1. RbInTe2 [I4/mcm]: HSE06+D3(BJ) calculated band gap 1.9 eV
2. Fe₅Pt₃ [Im-3m, No. 229]: revTPSS (remark: doubtful: it includes the strain energy of another functional's geometry) ΔHf 0.0 eV/atom
3. HfNbSeSTe₂, ultrathin sheet: DFT (LDA) (remark: doubtful) density of electronic states g(E) within roughly 0.2 eV on either side of the Fermi level 0.654 states/eV per atom
4. GeScInTe₄ [R3m, No. 160]: DFT (LDA) elastic constant C33 58.90 GPa, elastic constant C44 3.70 GPa
5. Mg₃Pd₃As₄ [P-43m, No. 215], lattice fixed to that of Mg₃Cu₃As₄: DFT-PBE calculated band gap 0.0 eV
6. In₃GaO₆ [R3, No. 146], (10-10) biaxial strain, ε = -1.6%: CHGNet 0.3.0 (machine-learned potential) strain energy 3.517 meV atom⁻¹, average in-plane stress (tensile positive) -2.877 GPa
7. FeNiCdZn [Pmm2], -2.4% biaxial strain in the (001) plane: DFT-PBE longest center-to-vertex distance in the Ni coordination polyhedron 3.065 Å, strain component in the direction normal to (001) 3.080 %
8. LiCr₂InF₈ [I422, No. 97], FM ordering: PBE0 highest spin magnetic moment among all atomic sites 3.764 Bohr magnetons